Simulation summary

amorphous In-Ga oxide (In:Ga = 3:1), In atom (bonded to 6 O; 2.99 Å from the defect) at interstitial H (charge +1; as a hydroxyl; nearest metals In at 2.7 Å, In at 2.7 Å, In at 2.8 Å, In at 2.9 Å and In at 3.0 Å) by r2SCAN (remark: such values missed their lab check, which had only other elements; a learned potential made the glass; includes a lasting rearrangement of the glass) => ¹¹⁵In nuclear quadrupole coupling constant (C_Q) 311 MHz, asymmetry parameter η of the electric field gradient tensor 0.59
amorphous In-Ga-Zn-O (In:Ga:Zn = 5:1:6), In atom (bonded to 5 O; 3.60 Å from the defect) at interstitial H (charge -1; as a hydroxyl; nearest metals Zn at 2.5 Å, Zn at 2.6 Å, Ga at 2.6 Å, Zn at 2.7 Å and Zn at 3.0 Å) by HSE06 on r2SCAN geometries (remark: such values missed their lab check, which had only other elements; a learned potential made the glass; it may ionize in a larger cell; metals trap two of the electrons, and in HSE06 such forms are almost never as stable as charge +1; includes a lasting rearrangement of the glass) => ¹¹⁵In nuclear quadrupole coupling constant (C_Q) 357 MHz
amorphous In-Ga-Zn-O (In:Ga:Zn = 2:1:3), In atom (bonded to 6 O; 3.94 Å from the defect) at an O vacancy holding two H (charge +2; as one H on metal and a hydroxyl; the missing O was bonded to 1 Ga and 3 Zn; nearest metals Zn at 1.9 Å, Zn at 2.0 Å, Zn at 2.3 Å, Ga at 3.1 Å and Zn at 3.4 Å) by r2SCAN (remark: such values missed their lab check, which had only other elements; a learned potential made the glass) => ¹¹⁵In nuclear quadrupole coupling constant (C_Q) 143 MHz, asymmetry parameter η of the electric field gradient tensor 0.49
amorphous In-Ga-Zn-O (In:Ga:Zn = 4:1:1), In atom (bonded to 5 O; 2.63 Å from the defect) at an O vacancy (charge +2; the missing O was bonded to 2 In and 1 Ga; nearest metals In at 2.5 Å, Ga at 2.6 Å, In at 2.6 Å, In at 3.2 Å and In at 3.5 Å) by LAK on r2SCAN geometries (remark: such values missed their lab check, which had only other elements; a learned potential made the glass) => ¹¹⁵In nuclear quadrupole coupling constant (C_Q) 215 MHz
amorphous indium-zinc oxide (5:1 In:Zn), In atom (bonded to 6 O; 3.61 Å from the defect) at interstitial H (charge -1; as H on metal; nearest metals Zn at 1.8 Å, In at 2.0 Å, In at 3.3 Å, In at 3.3 Å and In at 3.4 Å) by HSE06 on r2SCAN geometries (remark: such values missed their lab check, which had only other elements; a learned potential made the glass; usually not the lowest form at this charge) => ¹¹⁵In nuclear quadrupole coupling constant (C_Q) -201 MHz
amorphous indium-gallium oxide (1:1 In:Ga), In atom (bonded to 6 O at 2.00 to 2.60 Å), pristine, quenched model 8 by r2SCAN (remark: such values missed their lab check, which had only other elements; a learned potential made the glass) => ¹¹⁵In nuclear quadrupole coupling constant (C_Q) -417 MHz, asymmetry parameter η of the electric field gradient tensor 0.79
amorphous indium-gallium oxide (2:1 In:Ga), In atom (bonded to 6 O at 2.12 to 2.36 Å) (the higher in coupling of 2 such), pristine, quenched model 3 by HSE06 on r2SCAN geometries (remark: such values missed their lab check, which had only other elements; a learned potential made the glass) => ¹¹⁵In nuclear quadrupole coupling constant (C_Q) 191 MHz
amorphous In-Ga-Zn-O (In:Ga:Zn = 3:1:1), In atom (bonded to 5 O; 2.91 Å from the defect) at interstitial H (charge -1; as a hydroxyl; nearest metals Zn at 2.4 Å, In at 2.6 Å, Ga at 2.6 Å, In at 2.7 Å and In at 2.9 Å) by HSE06 on r2SCAN geometries (remark: such values missed their lab check, which had only other elements; a learned potential made the glass; metals trap two of the electrons, and in HSE06 such forms are almost never as stable as charge +1; includes a lasting rearrangement of the glass) => ¹¹⁵In nuclear quadrupole coupling constant (C_Q) 368 MHz
amorphous form of In2O3, In atom (bonded to 5 O; 2.84 Å from the defect) at interstitial H (charge +1; as a hydroxyl; nearest metals In at 2.4 Å, In at 2.7 Å, In at 2.7 Å, In at 2.8 Å and In at 2.8 Å) by r2SCAN (remark: such values missed their lab check, which had only other elements; a learned potential made the glass) => ¹¹⁵In nuclear quadrupole coupling constant (C_Q) 184 MHz, asymmetry parameter η of the electric field gradient tensor 0.38
amorphous In-Ga-Zn-O (In:Ga:Zn = 2:3:1), In atom (bonded to 5 O; to 6 O without the defect; 2.51 Å from the defect) at an O vacancy (charge 0; the missing O was bonded to 2 In and 1 Ga; nearest metals Ga at 1.5 Å, In at 1.7 Å, In at 2.5 Å, Ga at 2.8 Å and Zn at 3.1 Å) by LAK on r2SCAN geometries (remark: such values missed their lab check, which had only other elements; a learned potential made the glass) => ¹¹⁵In nuclear quadrupole coupling constant (C_Q) 207 MHz
amorphous indium-gallium oxide (1:2 In:Ga), In atom (bonded to 5 O at 2.06 to 2.16 Å), pristine, quenched model 8 by HSE06 on r2SCAN geometries (remark: such values missed their lab check, which had only other elements; a learned potential made the glass) => ¹¹⁵In nuclear quadrupole coupling constant (C_Q) 143 MHz
amorphous In-Ga-Zn-O (In:Ga:Zn = 5:1:3), In atom (bonded to 5 O; 3.61 Å from the defect) at an O vacancy with one H 2.5 Å away (charge -1; as H on metal; the missing O was bonded to 3 In and 1 Zn; the metals nearest to the vacant site are In at 1.6 Å, In at 1.8 Å, Zn at 2.7 Å, In at 2.7 Å and In at 3.3 Å) by HSE06 on r2SCAN geometries (remark: such values missed their lab check, which had only other elements; a learned potential made the glass; metals trap two of the electrons, and in HSE06 such forms are almost never as stable as charge +1) => ¹¹⁵In nuclear quadrupole coupling constant (C_Q) 428 MHz
amorphous indium-zinc oxide (2:1 In:Zn), In atom (bonded to 5 O at 2.12 to 2.23 Å), pristine, quenched model 6 by HSE06 on r2SCAN geometries (remark: such values missed their lab check, which had only other elements; a learned potential made the glass) => ¹¹⁵In nuclear quadrupole coupling constant (C_Q) 124 MHz
amorphous In-Ga-Zn oxide (In:Ga:Zn = 10:1:1), In atom (neighbours O at 2.12, 2.13, 2.13 and 2.15 Å; H at 1.95 Å; nearest metal In at 3.33 Å; 1.95 Å from the defect) at an O vacancy holding one H (charge +1; as H on metal; the missing O was bonded to 4 In; nearest metals In at 2.1 Å, In at 2.1 Å, In at 2.5 Å, In at 2.9 Å and Zn at 3.7 Å) by r2SCAN (remark: such values missed their lab check, which had only other elements; a learned potential made the glass) => ¹¹⁵In nuclear quadrupole coupling constant (C_Q) 243 MHz, asymmetry parameter η of the electric field gradient tensor 0.56
amorphous In-Ga-Zn-O (In:Ga:Zn = 2:1:2), In atom (bonded to 5 O; 3.38 Å from the defect) at an O vacancy holding one H (charge -1; as H on metal; the missing O was bonded to 2 In and 1 Ga; nearest metals Ga at 1.6 Å, In at 1.6 Å, In at 2.8 Å, Ga at 3.2 Å and Zn at 3.5 Å) by LAK on r2SCAN geometries (remark: such values missed their lab check, which had only other elements; a learned potential made the glass; it may ionize in a larger cell; metals trap two of the electrons, and in HSE06 such forms are almost never as stable as charge +1) => ¹¹⁵In nuclear quadrupole coupling constant (C_Q) -258 MHz
amorphous In-Ga-Zn-O (In:Ga:Zn = 3:2:1), In atom (bonded to 6 O at 2.08 to 2.31 Å), pristine, quenched model 5 by HSE06 on r2SCAN geometries (remark: such values missed their lab check, which had only other elements; a learned potential made the glass) => ¹¹⁵In nuclear quadrupole coupling constant (C_Q) 243 MHz
amorphous indium-zinc oxide (1:1 In:Zn), In atom (bonded to 6 O at 2.10 to 2.32 Å), pristine, quenched model 5 by r2SCAN (remark: such values missed their lab check, which had only other elements; a learned potential made the glass) => ¹¹⁵In nuclear quadrupole coupling constant (C_Q) 167 MHz, asymmetry parameter η of the electric field gradient tensor 0.62
amorphous indium-zinc oxide (1:2 In:Zn), In atom (bonded to 6 O at 2.09 to 2.30 Å), pristine, quenched model 4 by HSE06 on r2SCAN geometries (remark: such values missed their lab check, which had only other elements; a learned potential made the glass) => ¹¹⁵In nuclear quadrupole coupling constant (C_Q) -162 MHz
amorphous In-Ga-Zn-O (In:Ga:Zn = 1:4:1), In atom (bonded to 5 O; to 6 O without the defect; 2.52 Å from the defect) at an O vacancy holding one H (charge -1; as H on metal; the missing O was bonded to 1 In and 3 Ga; nearest metals Ga at 1.8 Å, Ga at 2.0 Å, In at 2.5 Å, Ga at 2.5 Å and Ga at 3.1 Å) by LAK on r2SCAN geometries (remark: such values missed their lab check, which had only other elements; a learned potential made the glass; metals trap two of the electrons, and in HSE06 such forms are almost never as stable as charge +1) => ¹¹⁵In nuclear quadrupole coupling constant (C_Q) 195 MHz
amorphous indium-gallium oxide (1:5 In:Ga), In atom (bonded to 6 O at 2.11 to 2.23 Å), pristine, quenched model 3 by HSE06 on r2SCAN geometries (remark: such values missed their lab check, which had only other elements; a learned potential made the glass) => ¹¹⁵In nuclear quadrupole coupling constant (C_Q) -75 MHz
amorphous In-Ga-Zn-O (In:Ga:Zn = 2:1:1), In atom (with a share of the trapped electrons; neighbours O at 2.16, 2.24, 2.26 and 2.27 Å; nearest metal In at 2.87 Å; 1.71 Å from the defect) at an O vacancy with one H 2.6 Å away (charge -1; as H on metal; the missing O was bonded to 3 In; the metals nearest to the vacant site are In at 1.7 Å, In at 1.8 Å, In at 2.3 Å, In at 3.1 Å and Ga at 3.4 Å) by r2SCAN (remark: such values missed their lab check, which had only other elements; a learned potential made the glass; it may ionize in a larger cell; metals trap two of the electrons, and in HSE06 such forms are almost never as stable as charge +1) => ¹¹⁵In nuclear quadrupole coupling constant (C_Q) -258 MHz, asymmetry parameter η of the electric field gradient tensor 0.21
amorphous In-Ga-Zn-O (In:Ga:Zn = 1:2:1), In atom (bonded to 6 O at 2.11 to 2.22 Å), pristine, quenched model 8 by HSE06 on r2SCAN geometries (remark: such values missed their lab check, which had only other elements; a learned potential made the glass) => ¹¹⁵In nuclear quadrupole coupling constant (C_Q) -94 MHz